When the etch step (*O)Si(CH3)3 + HF(g) → *OH + SiF(CH3)3(g) (HF breaking the last Si-O back bond) on α-cristobalite SiO2(101) with 2.4 OSiMe3 and 2.4 OH per nm² (1.63 nm² cell) is calculated with r²SCAN+rVV10, the q_Bader(O, reacting atom) at the TS is -1.54 e, the q_Bader(Si, reacting atom) at the TS is 3.02 e, the q_Bader(F, reacting atom) at the TS is -0.85 e and the q_Bader(H, reacting atom) at the TS is 0.67 e.